ωB97M-V//r2SCAN+rVV10 run on a-SiO₂ with a surface OH coverage of 4.1 per nm², HfCl4 adsorbed on a full inhibitor layer of (dimethylamino)trimethylsilane (bound by SiMe3(NMe2) + H* → SiC3H9* + C2H7N; 2.8 per nm²), less one molecule per cell,, 1.45 nm² of surface per supercell (remark: not checked against measurements; one patch of a glass that a learned potential made; the slab has a lower form) finished: energy change on adsorption of the intact molecule (negative if bound) = -1.04 eV
rev-vdW-DF2//r2SCAN+rVV10 run on bare Ru(0001), bis(ethylcyclopentadienyl)ruthenium adsorbed on a full inhibitor layer of thiophene (bound by thiophene → C4H4S*; 2.5 per nm²), less one molecule per cell,, 1.57 nm² cell (remark: not checked against measurements) finished: energy change on adsorption of the intact molecule (negative if bound) = -1.02 eV
HSE06-D3(BJ)//r2SCAN+rVV10 run on a-Si₃N₄ surface bearing 4.3 NH₂ groups and 4.3 NH groups per nm², tricarbonyl(trimethylenemethane)ruthenium adsorbed on a full inhibitor layer of butanal (bound by butanal → C4H8O*; 0.9 per nm²), 1.16 nm² of surface per supercell (remark: not checked against measurements; one patch of a glass that a learned potential made; the slab has a lower form) finished: energy change on adsorption of the intact molecule (negative if bound) = -0.82 eV
rev-vdW-DF2//r2SCAN+rVV10 run on clean (110) surface of tungsten, MoCl5 adsorbed on a full inhibitor layer of (dimethylamino)trimethylsilane (bound by SiMe3(NMe2) → SiC5H14N* + ½ H2; 2.0 per nm²), 1.48 nm² of surface per supercell (remark: not checked against measurements; its electronic state is in doubt; the inhibitors move aside, over an unknown barrier) finished: energy change on adsorption of the intact molecule (negative if bound) = -5.29 eV